Computed values

| crystal | symmetry | system | theory | remark | result |
|---|---|---|---|---|---|
| gallium(III) arsenide (GaAs) | #216 | vacancy on the Ga sublattice at the Ga core of the perfect 60° dislocation, Burgers vector 1/2⟨110⟩, line along ⟨110⟩, glide plane (111), core structure: glide set, with a 5/7 ring and a single period, one defect per 16.0 Å of line | HSE06 on r2SCAN geometries | the same calculation in r2SCAN missed its lab check in Si; includes the potential of a charged line, which depends on the cell | defect–dislocation binding energy at midgap EF, q = -1 at the core and q = -2 in the bulk, positive for attraction 2.53 eV; dislocation binding energy of the defect with charge -1, positive if attractive 2.81 eV; dislocation binding energy of the defect with charge -3, positive if attractive 1.61 eV |
| silicon carbide (SiC) | #186 | In substituting for Si at the C-core basal-plane 90° Shockley partial, 4H polytype, Burgers vector 1/3⟨1-100⟩, line along ⟨11-20⟩, glide plane (0001), core structure: glide set, with the single-period reconstruction, one defect per 12.3 Å of line | r²SCAN | this method missed its lab check in Si | defect–dislocation binding energy at EF = EV + 0.51 eV, positive for attraction 1.12 eV; defect–dislocation binding energy at EF = EV + 2.07 eV, positive for attraction 1.12 eV |
| indium(III) phosphide (InP) | #216 | substitutional N on the P site at the In-core 30° Shockley partial, Burgers vector 1/6⟨112⟩, line along ⟨110⟩, glide plane (111), core structure: glide set, with its core atoms paired along the line, one defect per 16.7 Å of line | HSE06 on r2SCAN geometries | the same calculation in r2SCAN missed its lab check in Si | dislocation binding energy of the defect with charge 0, positive if attractive 0.38 eV |
| silicon (Si) | #227 | oxygen replacing silicon at the Shockley partial of 90° character, Burgers vector 1/6⟨112⟩, line along ⟨110⟩, glide plane (111), core structure: glide set, with the double-period reconstruction, one defect per 15.4 Å of line | r²SCAN | this method missed its lab check | defect–dislocation binding energy at EF = EV + 0.07 eV, positive for attraction 2.07 eV; defect–dislocation binding energy at EF = EV + 0.59 eV, positive for attraction 2.03 eV |